Calculated properties

Formula  Symmetry  Case  Method  Remark  Result
amorphous In-Ga oxide (In:Ga = 2:1)  -  O atom (bonded to 2 In and 1 Ga; 2.89 Å from the defect) at interstitial H (charge -1; as a hydroxyl; nearest metals Ga at 2.5 Å, In at 2.6 Å, In at 2.7 Å, Ga at 2.8 Å and In at 3.5 Å)  r2SCAN meta-GGA  such values missed their lab check; a learned potential made the glass; it may ionize in a larger cell; metals trap two of the electrons, and in HSE06 such forms are almost never as stable as charge +1  ¹⁷O quadrupolar coupling constant C_Q 5.86 MHz; η (EFG) 0.18
Hf0.5Zr0.5O2:Eu (18.8 cat%) in the monoclinic P21/c phase with compensating V_O on 4.69% of sites  -  unstressed, disorder represented by a single Hf13Zr13Eu6O61 quasirandom cell  HSE06 on r2SCAN+rVV10 geometries  not checked against measurements; the polar phase is strongly distorted; a more distorted form of the stress-free polar phase is lower  energy relative to the polar orthorhombic Pca2_1 phase -31.9 meV per formula unit
layer-ordered wurtzite AlN with dopants filling adjoining basal planes in succession (Mg on 12.5% and Zr on 12.5% of all cation sites)  -  zero stress, Al36Mg6Zr6N48 supercell, lowest-energy unconstrained polarization switching path found for 48 formula units  DFT-LDA  not checked against measurements  transition-state energy for polarization switching, relative to the initial polar state 70.9 meV per formula unit
MgZnSe2 (magnesium zinc selenide)  P-4m2  N in an interstitial position, alloy with ordered site occupancies  DD-RSH-CAM  a lower state may be missing; a charge may not be stable; this method missed its lab check  most positive thermodynamically stable charge state 2 e
α-cristobalite SiO2 (101) with a trimethylsiloxy grafting density of 2.4 nm⁻² and a surface OH density of 2.4 nm⁻²  -  N atom (in a molecule with no bond to the surface; bonded to 2 C and Hf; one of 4 alike) of intact adsorbed Hf(NEt2)4, surface coverage 0.61 nm⁻²  PBEsol ΔSCF on r2SCAN+rVV10 geometries  not checked against measurements; one of several forms of this termination  ΔBE N 1s vs. TDEAH(g), N bonded to 2 C and Hf -0.78 eV
vitreous SrTiO3  -  reaction Sr-O + HF → Sr-F + H-O of one molecule with one Sr-O bond, at one 2.66 Å bond picked for a low transition state, with the attacked Sr bonded to 7 O, and the leaving O to 1 Ti and 3 Sr at angles of 81°, 107° and 136° to the bond, in the product  r2SCAN+rVV10  a learned potential made the glass; other bonds change too; the molecule falls apart with no barrier; the attacked bond doesn't fully break  d(Sr–O) between the attacked and leaving atoms 2.82 Å; Sr(attacked)–F(molecule) distance 2.60 Å; distance between the attacking molecule's fluorine and the transferring hydrogen 1.52 Å; distance of the transferred hydrogen atom from the leaving oxygen atom 1.02 Å
a-In–Ga–Zn–O with cation ratio In:Ga:Zn = 3:1:1  -  O atom (bonded to 1 In and 2 Ga; 3.31 Å from the defect) at interstitial H (charge -1; as a hydroxyl; nearest metals Ga at 2.5 Å, In at 2.6 Å, In at 2.6 Å, Ga at 2.6 Å and In at 3.1 Å)  LAK on r2SCAN geometries  such values missed their lab check; a learned potential made the glass; metals trap two of the electrons, and in HSE06 such forms are almost never as stable as charge +1  ¹⁷O quadrupolar coupling constant C_Q 4.83 MHz
amorphous-phase Ga2O3  -  O atom (neighbours Ga at 1.81 Å (which has 4 O), Ga at 1.86 Å (5 O), Ga at 2.08 Å (4 O); 2.18 Å from the defect) at an O vacancy (charge 0; the missing O was bonded to 3 Ga; nearest metals Ga at 1.4 Å, Ga at 1.7 Å, Ga at 2.3 Å, Ga at 3.0 Å and Ga at 3.6 Å)  LAK with a full core hole on r2SCAN geometries  such values missed their lab check; a learned potential made the glass  O K-edge XANES onset shift (same atom, with defect minus without) -0.42 eV; O K-edge NEXAFS centroid shift referenced to the same atom without the defect -0.06 eV